DFT results

r²SCAN molecular dynamics run on clean TiN(100) after replacing N with 2 O at 8.4 nm⁻², recoil ejection of Ti from the surface, Ti atom 0.61 Å below the topmost atom, with 4 Ti-O bonds to the surface, 15.6 eV recoil along the outward surface normal, 0.71 nm² cell, 0 K, single trajectory finished: kinetic energy of the Ti along the normal (at 64.12 fs) = 2.83 eV, kinetic energy of the Ti along the normal (at 80.74 fs) = 2.02 eV, kinetic energy of the Ti along the normal (at 97.58 fs) = 1.62 eV, kinetic energy of the Ti along the normal (at 120.04 fs) = 1.24 eV, kinetic energy of the Ti along the normal (at 142.49 fs) = 1.04 eV, kinetic energy of the Ti along the normal (at 167.75 fs) = 0.89 eV